According to PBEsol ΔSCF on r²SCAN+rVV10 geometries, a surface Si atom (bonded to 3 Si, and to Al of the adsorbate; 0.2 Å below the adsorbate-free surface's top heavy atom; one of 2 alike) beside reacted AlMe2Cl (split into CH3AlCl (on Si) and CH3 (on Si)) on Si(100)-p(2×2) (clean, buckled dimers) (adsorbed at an areal density of 0.85/nm²) (remark: its lab check passed, but had no case like this; other products may be lower) has a Si 2p3/2 core-level binding energy (CLBE, from the surface's pre-adsorption vacuum level, aligned to one measured peak) of 103.85 eV and an E_B(Si 2p3/2) − E_B(substrate Si 2p3/2) of -0.49 eV.